{"formula": "F_ad on free-standing 1L 2H-WSe2 at ε_biax = −2%", "xc": "HSE06 hybrid DFT", "remark": "such sites, shapes and spins missed their lab check", "N_↑ − N_↓ (q = +1) [Bohr magnetons]": 0.0, "nearest-neighbor F–Se distance in charge state +1 [Å]": 1.75, "vertical distance of F above the outermost atomic plane, charge +1 [Å]": 1.51, "Bader charge on F (q = +1) [e]": -0.60, "N_↑ − N_↓ (q = 0) [Bohr magnetons]": 1, "nearest-neighbor F–Se distance in charge state 0 [Å]": 2.00}
{"formula": "interstitial O atom in the vicinity of the a-Al2O3/a-SiO2 interface", "case": "5.5 Å into the amorphous Al2O3 from interface 2, bonded to 1 O at charge +2, bonded to 2 Al at charge -2", "xc": "HSE06 hybrid DFT", "remark": "one site in one model", "spin-only total magnetic moment of the supercell, charge state 0 [Bohr magnetons]": 0.00, "shortest interatomic distance from the O atom to a bonded neighbor, O, charge state 0 [Å]": 1.452, "net atomic charge on the O atom from IAO population analysis, charge state 0 [e]": -0.47}
{"formula": "Ge on Si's site near the interface of pseudomorphic Si0.75Ge0.25 on Si(001)", "case": "3.4 Å into the Si from interface 1, at a site bonded to 4 Si", "xc": "HSE06 hybrid DFT", "remark": "one site in one model", "spin-only total magnetic moment of the supercell, charge state 0 [Bohr magnetons]": 0.00, "nearest-neighbor distance of the Ge atom, to Si, charge state 0 [Å]": 2.395, "net atomic charge on the Ge atom from IAO population analysis, charge state 0 [e]": -0.09}
{"formula": "interstitial Cl atom in the vicinity of the a-HfO2/a-In3GaZn2O8 interface", "case": "0.3 Å into the amorphous In3GaZn2O8 from interface 2, bonded to 1 O + 1 Zn at charge +1, bonded to 2 Hf + 1 Zn at charge -1", "xc": "HSE06 hybrid DFT", "remark": "one site in one model", "spin-only total magnetic moment of the supercell, charge state +1 [Bohr magnetons]": 0.00, "nearest-neighbor distance of the Cl atom, to O, charge state +1 [Å]": 1.684, "net atomic charge on the Cl atom from IAO population analysis, charge state +1 [e]": 0.31}
{"formula": "an O vacancy with added 2 F near the interface of amorphous HfO2 on amorphous Al2O3", "case": "0.1 Å into the amorphous Al2O3 from interface 1", "xc": "HSE06 hybrid DFT", "remark": "one site in one model; its depth differs with its charge", "spin-only total magnetic moment of the supercell, charge state 0 [Bohr magnetons]": 0.00}
{"formula": "Si vacancy near the interface of nitrided SiO2 on the polar faces of 4H-SiC", "case": "1.3 Å into the 4H-SiC from interface 2, the C face, (000-1), of 4H-SiC against nitrided SiO2, at a site bonded to 2 C + 2 N", "xc": "HSE06 hybrid DFT", "remark": "one site in one model", "spin-only total magnetic moment of the supercell, charge state 0 [Bohr magnetons]": 0.00, "shortest N-C distance across the vacancy in charge state 0 [Å]": 1.34}
{"formula": "interstitial H atom near the interface of Al2SiO5 with GaN(0001)", "case": "2.8 Å into the amorphous Al2SiO5 from interface 2, the N face, (000-1), of GaN against Al2SiO5, bonded to 1 O at charge +1, bonded to 1 Al at charge -1", "xc": "HSE06 hybrid DFT", "remark": "one site in one model; its depth differs with its charge", "spin-only total magnetic moment of the supercell, charge state +1 [Bohr magnetons]": 0.00, "nearest-neighbor distance of the H atom, to O, charge state +1 [Å]": 0.959, "net atomic charge on the H atom from IAO population analysis, charge state +1 [e]": 0.41}
{"formula": "V_N–H pair near the SiO2/GaN(1-100) heterointerface", "case": "0.5 Å into the GaN from interface 1", "xc": "HSE06 hybrid DFT", "remark": "one site in one model; its depth differs with its charge", "spin-only total magnetic moment of the supercell, charge state +1 [Bohr magnetons]": 1, "nearest-neighbor distance of the H atom, to Si, charge state +1 [Å]": 1.448, "net atomic charge on the H atom from IAO population analysis, charge state +1 [e]": -0.22, "max. Hirshfeld spin per atom (Ga, q = +1) [Bohr magnetons]": 0.53}
{"formula": "O vacancy near the o-HfO2(100)/a-SiO2 interface", "case": "2.1 Å into the amorphous SiO2 from interface 2, at a site bonded to 2 Si", "xc": "HSE06 hybrid DFT", "remark": "one site in one model", "spin-only total magnetic moment of the supercell, charge state 0 [Bohr magnetons]": 0.00, "closest Si–Si distance across the vacancy at charge 0 [Å]": 2.40}
{"formula": "O vacancy near the interface of nitrided SiO2 on Si0.75Ge0.25(110) strained to Si", "case": "3.4 Å into the amorphous SiO2 from interface 1, at a site bonded to 2 Si", "xc": "HSE06 hybrid DFT", "remark": "one site in one model", "spin-only total magnetic moment of the supercell, charge state +2 [Bohr magnetons]": 0.00, "closest Si–Si distance across the vacancy at charge +2 [Å]": 4.21}
{"formula": "graphene (free-standing) with a six-atom, single-ring vacancy, plus one F atom", "case": "where it lands", "xc": "rev-vdW-DF2 on r2SCAN+rVV10 geometries", "net spin moment [Bohr magnetons]": 1, "size of the largest atomic magnetic moment antiparallel to the main moment, integrated over its PAW sphere [Bohr magnetons]": 0.51, "largest on-site moment in the PAW sphere, magnitude [Bohr magnetons]": 0.53}
{"formula": "gallium vacancy near the heterointerface of pseudomorphic Al0.25Ga0.75N grown on GaN(0001)", "case": "1.6 Å into the Al0.25Ga0.75N from interface 1, the Ga face, (0001), of GaN against Al0.25Ga0.75N, at a site bonded to 4 N", "xc": "HSE06 hybrid DFT", "remark": "one site in one model; the defect moves or rebonds away from this site", "spin-only total magnetic moment of the supercell, charge state +4 [Bohr magnetons]": 1, "closest N–N distance across the vacancy at charge +4 [Å]": 1.26, "max. Hirshfeld spin per atom (N, q = +4) [Bohr magnetons]": 0.75}